Computed values

## amorphous Ru50Ti50 with one added Y atom, relaxed from the largest voids, mean over sites
PBEsol on r2SCAN geometries results
remark: the same calculation in r2SCAN missed its lab check; a learned potential made the glass; the glass settled further at some sites; single hops understate the barrier to diffusion
barrier of the easiest single hop: 1.67 eV

## the reaction Ti(N(CH3)2)2Cl2* → Ti(N(CH3)2)Cl2* + N(CH3)2* on Al-terminated Al3Ti(110) precovered with 7.1 CH3 per nm², 1.4 nm² cell
optB88-vdW//rev-vdW-DF2 results
remark: the same calculation in rev-vdW-DF2 missed its lab check on clean surfaces' barriers; the layer has a lower arrangement that the search missed; the layer rearranges into a higher form than its reference, and a lower one may exist; the search may have missed a lower arrangement of the layer; the layer is metastable; only an estimate, as no saddle converged; it binds differently on the clean surface
energy of the transition state less that on the clean surface, both relative to the gas: 4.09 eV

## tetragonal dititanium nitride (P42/mnm, tetragonal), anti-rutile-type structure, in tension along [100], other stresses relaxed
r²SCAN results
volume change (at 30% tensile strain): 15.3 %
volume change (at 32.5% tensile strain): 17.0 %
volume change (at 35% tensile strain): 18.5 %
volume change (at 37.5% tensile strain): 20.1 %

## rutile (titanium dioxide), Tc replacing Ti (Tc_Ti), charge -1, spin 1, about D2h symmetry, nucleus: O with 3 Ti at 1.93 to 1.99 Å, 5.39 Å from the atom with the most spin, mean of 4 alike
PBEsol on HSE06 geometries results
remark: the sign means little, as η is near 1
quadrupole coupling eQVzz/h of ¹⁷O: 0.99 MHz

## Ta(110) + 19.6 Cl/nm² (adsorbed on the bare surface), reaction Cl(g) → Cl(surface), 0.92 nm² cell
r2SCAN+rVV10 results
remark: this method missed its lab check; a rebuilt layer, which a real surface needn't reach
mean reaction energy (from zero up to this coverage): -3.64 eV

## gaseous MoMe, name: methylmolybdenum
G0W0@ωB97X-D3(BJ)//ωB97X-D3(BJ) results
remark: not checked against measurements
binding energy of occupied level 1 (counted from the highest, with levels of like energy grouped): 7.4 eV
binding energy of occupied level 2 (counted from the highest, with levels of like energy grouped): 8.0 eV
binding energy of occupied level 3 (counted from the highest, with levels of like energy grouped): 8.3 eV
binding energy of occupied level 4 (counted from the highest, with levels of like energy grouped): 9.3 eV
binding energy of occupied level 5 (counted from the highest, with levels of like energy grouped): 9.8 eV
binding energy of occupied level 6 (counted from the highest, with levels of like energy grouped): 13.2 eV

## germanium-I, In-In pair (In_Ge–In_Ge), net spin 0 μB at charge 0 and 1 μB at charge -1
r²SCAN results
remark: the pair isn't bound at some charges; such values missed their lab check
emission width at 0 K (electron capture at charge 0): 0.10 eV
emission width at 0 K (hole capture at charge -1): 0.03 eV

## beta-silicon nitride, vacancy-C pair (Va_N–C_Si), on the N site with 3 Si neighbours at a mean 1.74 Å, net spin 1 μB at charge 0 and 0 μB at charge -1, in a metastable form at charge 0
HSE06 + one-dimensional multiphonon theory results
remark: other routes probably dominate; such values missed their lab check badly, and real capture can be far faster
direct multiphonon capture cross-section at 300 K (hole capture at charge -1): 4.3e-21 cm²
direct multiphonon capture cross-section at 150 K (hole capture at charge -1): 4.6e-21 cm²
direct multiphonon capture cross-section at 450 K (hole capture at charge -1): 9.5e-21 cm²
direct multiphonon capture coefficient at 300 K (hole capture at charge -1): 5e-14 cm³/s
activation energy of the capture cross-section near 300 K (hole capture at charge -1): 0.03 eV

## amorphous HfSiO4, reaction Hf-O + H2S → Hf-SH + H-O of one molecule with one Hf-O bond, at one 2.06 Å bond picked as typical, with the attacked Hf bonded to 6 O, and the leaving O to 3 Hf at angles of 111° and 115° to the bond, with the molecule beside it, before it reacts
r2SCAN+rVV10 results
remark: a learned potential made the glass; other bonds change too
distance from the attacked Hf to the leaving O: 2.04 Å
distance from the attacked Hf to the molecule's S: 3.08 Å
distance from the molecule's S to the transferred H: 1.36 Å
distance from the leaving O to the transferred H: 2.65 Å

## bare (110) surface of RuAl, ordered monolayer of the thiol C6H5F9S (R-SH → RS* + ½ H2, R = 1H,1H,2H,2H-perfluorohexyl), 2.66 molecules per nm², 1 per cell
r2SCAN+rVV10 on rev-vdW-DF2 geometries results
remark: this kind of calculation missed its lab check; r2SCAN+rVV10's magnetism here may be an artefact; such changes were mostly too negative
change in work function on coating: 0.08 eV

## gallium zinc oxide (amorphous, 5 Ga per 1 Zn), H atom (neighbours Ga at 1.63 Å (which has 2 O), Zn at 2.20 Å (4 O); nearest O at 2.55 and 2.65 Å) at an O vacancy with one H 2.9 Å away (charge -1; as H on metal; the missing O was bonded to 3 Ga; the metals nearest to the vacant site are Ga at 1.5 Å, Ga at 1.6 Å, Ga at 2.1 Å, Ga at 3.1 Å and Ga at 3.5 Å)
HSE06 on r2SCAN geometries results
remark: such values missed their lab check, which had only other elements; a learned potential made the glass; metals trap two of the electrons
quadrupole coupling C_Q of ²H: 0.062 MHz
field-gradient asymmetry η: 0.06

## amorphous SiO2 with one OH group per six Si atoms (Si36O75H6 model), reaction Si-O + CH3OH → Si-OCH3 + H-O of one molecule with one Si-O bond, at one 1.63 Å bond picked for a low transition state, with the attacked Si bonded to 4 O, and the leaving O to 2 Si at an angle of 136° to the bond
rev-vdW-DF2 on r2SCAN+rVV10 geometries results
remark: the same calculation in r2SCAN+rVV10 missed its lab check on reaction energies; the glass is a bond-switching model
reaction energy (from the free gas and the empty glass, negative if favourable): 0.01 eV

## gas-phase dissociative electron attachment e⁻ + InBr3(OMe2) → InBr3⁻ + Me2O
CCSD(T)//ωB97X-D3(BJ) results
remark: not checked against measurements
thermochemical threshold energy at 0 K: -1.41 eV

## HZO (Pc, monoclinic), H-Sc pair (H_i–Sc_Hf), polar orthorhombic phase, Hf and Zr in alternate (001) planes, charge +1, spin 1/2, about C1 symmetry
PBEsol on HSE06 geometries results
net spin on all the H atoms: 0.00 electrons
net spin on all the Hf atoms: -0.01 electrons
net spin on all the O atoms: 1.04 electrons
net spin on all the Sc atoms: -0.01 electrons
net spin on all the Zr atoms: -0.02 electrons

## wurtzite aluminum nitride (P63mc, hexagonal), S-Ge pair (S_N–Ge_Al), charge -1, spin 1/2, about Cs symmetry, nucleus: N with 4 Al at 1.86 to 1.92 Å, 3.11 Å from the atom with the most spin, mean of 2 alike
DD-PBE0 on HSE06 geometries results
isotropic ¹⁴N hyperfine coupling a: 8.50 MHz
axial ¹⁴N hyperfine coupling b (A∥ = a + 2b): 0.76 MHz
quadrupole coupling eQVzz/h of ¹⁴N: 0.26 MHz
net spin on the atom (in its Voronoi cell): 0.020 electrons

## amorphous phase of Si4O5N2, reaction Si-O + HBr → Si-Br + H-O of one molecule with one Si-O bond, at one 1.66 Å bond picked as typical, with the attacked Si bonded to 3 O and 1 N, and the leaving O to 2 Si at an angle of 93° to the bond
r2SCAN+rVV10 results
remark: a learned potential made the glass
zero-point correction to the energy of the molecule beside the bond before it reacts (relative to the free gas and the empty glass): 0.07 eV

## surface dissociation step H2(ad) → 2 H(ad) on molybdenum(321) with a pre-existing iodine coverage of 6.3 atoms per nm², 1.11 nm² cell
rev-vdW-DF2 results
remark: this method missed its lab check on clean surfaces' barriers; an adsorbed state may be short-lived; getting through the layer probably has a higher barrier; the saddle is mainly another motion than the bond's breaking
activation barrier from the adsorbed reactant: 0.05 eV

## hexagonal gallium nitride, Zn-Mg pair (Zn_Ga–Mg_Ga), net spin 1 μB at charge -1 and 0 μB at charge -2
HISS results
remark: the pair isn't bound at some charges; such barriers missed their lab check, and real ones can be far lower
classical capture barrier from the configuration-coordinate curves (electron capture at charge -1): 0.99 eV
Marcus capture barrier (electron capture at charge -1): 1.45 eV
Marcus capture barrier (hole capture at charge -2): 0.16 eV

## near-interface oxygen vacancy in a-ZrO2/a-SiO2, 1.2 Å into the amorphous ZrO2 from interface 1
r²SCAN results
remark: one site in one model; a metastable level in HSE06; the glass itself may hold the carrier; the same calculation in HSE06 missed its lab check
transition level above valence band of amorphous ZrO2 (+1/0): 3.03 eV

## sapphire (alumina), Si-Cl pair (Si_Al–Cl_O), charge -1, spin 1/2, about C1 symmetry, nucleus: O with 1 Si at 1.87 Å and 3 Al at 1.88 to 1.95 Å, 1.87 Å from the atom with the most spin
HSE06 results
principal ¹⁷O hyperfine value (smallest in size): -17.6 MHz
principal ¹⁷O hyperfine value (middle in size): -18.1 MHz
principal ¹⁷O hyperfine value (largest in size): -36.8 MHz
core-polarization part of the isotropic ¹⁷O hyperfine coupling: 4.30 MHz

## Si(100)-(2×1), with one H on each dimer atom, etch step (*Si)2(*SiH)Si• + BCl3(g) → (*Si)2(*SiH)SiCl + BCl2(g) (the dangling bond taking Cl from BCl3), 1.18 nm² cell
HSE06-D3(BJ)//r2SCAN+rVV10 with a ωB97M-V cluster correction results
remark: r2SCAN+rVV10 missed its lab check on barriers; semilocal DFT tends to lower or remove radicals' barriers
activation barrier (from the adsorbed state): 1.21 eV
transition-state energy (relative to the separated reactants): 0.76 eV
reverse barrier (from the adsorbed products): 0.13 eV
overall barrier (largest rise from any state to a later one, desorption included): 1.32 eV

## cubic silver (Fm-3m, cubic), Pd_Ag at the 1/2⟨110⟩ edge dislocation, Burgers vector 1/2⟨110⟩, line along ⟨112⟩, glide plane (111), one defect per 9.9 Å of line
PBEsol results
distance from Pd to its nearest atom (at the core): 2.76 Å
Löwdin charge of Pd (at the core): -0.19 e
distance of its best site from the core's centre: 6.4 Å
excess Voronoi volume of its best site in the clean core: -2.1 %

## Ca-doped wurtzite ZnS with Ca on 41.7% of cation sites, stress-free, one quasi-random Zn28Ca20S48 cell, single domain
r²SCAN results
remark: not checked against measurements; uncertain, as one strain is very soft
piezoelectric constant d33: 43.1 pm/V
piezoelectric constant d31: -18.0 pm/V
piezoelectric constant d15: -5.4 pm/V

## transition state of the gas-phase silylation Ti(CH3)2Cp2 + SiH4 → Ti(SiH3)(CH3)2Cp + CpH, singlet path
ωB97X-D3(BJ) results
H-C distance (forming bond): 1.19 Å
H-C Mayer bond order (forming bond): 0.69

## clean Al(110) + 1.1 O/nm², recoil ejection of O from the surface, kick along the outward normal to the O atom, which has 3 O-Al bonds to the surface and is outermost, 0.90 nm² cell at 0 K, one trajectory after a recoil of 9.075 eV
r2SCAN molecular dynamics results
rise of the O (at 5.24 fs): 0.54 Å
rise of the O (at 10.98 fs): 1.07 Å
rise of the O (at 16.57 fs): 1.51 Å
rise of the O (at 24.68 fs): 2.02 Å
rise of the O (at 34.31 fs): 2.51 Å
rise of the O (at 47.81 fs): 3.06 Å

## Al7BN8 (Cm), Fe on Al's site, an ordered alloy, on the 4b site with 4 N neighbours at a mean 1.90 Å
DD-RSH-CAM results
remark: a charge may not be stable; this method missed its lab check
highest stable charge: 3 e

## clean (110) surface of InAs, etch step (*As)2(*AsH)InF → the surface without it + InF(g) (InF leaving; once the site has reacted with 1 HF), 1.57 nm² cell
r2SCAN+rVV10 results
remark: it's only for a move to another site; the saddle may be that of another motion
zero-point correction to the activation barrier: -0.05 eV

## sp²-bonded amorphous BN with a single Ir interstitial, charge 0, mean over cells' lowest sites
HSE06 on r2SCAN geometries results
remark: not checked against measurements; the glass is a bond-switching model; the guest binds to a flaw of the glass in some cells; the glass settled further in some cells
solution energy (against a free Ir atom): -4.33 eV

## single Co adatom on the Ru(0001) surface alloy with 25 at.% Pt in the outermost layer
transition-state theory on PBEsol with r2SCAN+rVV10's prefactor results
remark: not checked against measurements; the added element's arrangement is assumed
rate per path of hopping in the easiest direction (25 °C): 47 s⁻¹
rate per path of hopping in the easiest direction (100 °C): 6700 s⁻¹
rate per path of hopping in the easiest direction (250 °C): 1.9e+06 s⁻¹
rate per path of hopping in the easiest direction (400 °C): 4.4e+07 s⁻¹

## amorphous Ga-Zn oxide (Ga:Zn = 1:5), Zn atom (bonded to 4 O; 3.51 Å from the defect) at interstitial H (charge +1; as a hydroxyl; nearest metals Zn at 2.4 Å, Zn at 2.4 Å, Zn at 2.5 Å, Zn at 2.6 Å and Zn at 2.8 Å)
r²SCAN results
remark: such values missed their lab check; a learned potential made the glass; includes a lasting rearrangement of the glass
quadrupole coupling C_Q of ⁶⁷Zn: -22.6 MHz
field-gradient asymmetry η: 0.17

## P21/c Hf0.25Zr0.75O2 with 3.12% of the cations replaced by Mg, charge-balanced by O vacancies at 1.56% site concentration, stress-free, one quasi-random Zr24Hf7MgO63 cell
r2SCAN+rVV10 results
mean Born effective charge of Mg: 2.28 e
mean Born effective charge of Zr: 5.24 e
mean Born effective charge of Hf: 5.19 e
mean Born effective charge of O: -2.61 e

## lone Br atom on free-standing graphene missing two adjacent carbon atoms, at the transition state for passing through
r2SCAN+rVV10 results
remark: bonds of the sheet break open
harmonic wavenumber of the guest with the sheet held still (highest mode): 269 cm-1
harmonic wavenumber of the guest with the sheet held still (2nd highest mode): 231 cm-1
harmonic wavenumber of the guest with the sheet held still (3rd highest mode, negative if imaginary): -116 cm-1